Computed values

Formula, Symmetry, System, Theory, Remark, Result
ZrMoN2, P-3m1, P-3m1 order with 62% unlike pairs, SevenNet-l3i5 (machine-learned potential), -, energy of formation -0.83 eV/atom
NbO5Ta, Cm, -, GLLB-SC, -, mean electron mass 0.97 m_e
HfO8Zr3, P-4m2, +2.4% uniaxial deformation along [110], r2SCAN meta-GGA, -, lattice constant a 3.625 Å; lattice constant c 10.40 Å; density 7.053 g/cm³; mean distance to the nearest neighbour 2.078 Å; shortest distance from Zr to its first shell of neighbours 2.081 Å; longest distance from Zr to its first shell of neighbours 2.081 Å
AsTe, Fm-3m, -, DFT (PBEsol), -, volume 25.4 Å³/atom
BaNb2O6Pb, P4/mmm, "P4/mmm-type order, 33% pairs of dissimilar atoms", DFT (PBEsol), -, density of states within about 0.4 eV of the Fermi level 0.285 states/eV per atom; energy relative to the Fm-3m order 3.602 meV/atom
GaInAsSb, R3m, +1.5% uniaxial strain along [0001], PBEsol+D3(BJ), -, "energy relative to the unstrained cell 1.710 meV/atom; uniaxial stress, positive in tension 1.459 GPa"
HgSTe2Zn2, P3m1, -, Stillinger-Weber (force field), -, elastic constant C44 20.53 GPa; Poisson's ratio (Hill average) 0.351; longitudinal speed of sound in a polycrystal 3.925 km/s; transverse speed of sound in a polycrystal 1.883 km/s; elastic Debye temperature 210.9 K
Cs2F6MgNi, P4/mmm, -, r2SCAN meta-GGA, -, largest spin moment on one atom 1.760 μB
CrNaO2, C2/m, +3% uniaxial deformation along [001], r2SCAN meta-GGA, -, mean electron mass 1.15 m_e
H4KN2Na, Pm, -, r2SCAN meta-GGA, doubtful, hole mass (harmonic mean over directions) 1.320 m_e
BiGaLi2O4, P-3m1, -, DFT (PBEsol), -, lowest optical phonon at the zone centre (negative if imaginary) -135.1 cm⁻¹
GeO4Sn, Cmmm, "ε = +3% along [001], all other strain components zero", WC, doubtful: it includes the strain energy of another functional's geometry, energy relative to the unstrained cell 25.67 meV/atom